First-principles data

- monoclinic (P21/c) Hf0.75Zr0.25O2 with Ba on 6.25% of the cation sites and compensating vacancies on 3.12% of the O sites, stress-free, one quasi-random Hf23Zr7Ba2O62 cell: r2SCAN+rVV10 Born effective charge Z* of Ba (average) 2.87 e, Born effective charge Z* of Hf (average) 5.13 e, Born effective charge Z* of Zr (average) 5.18 e, Born effective charge Z* of O (average) -2.58 e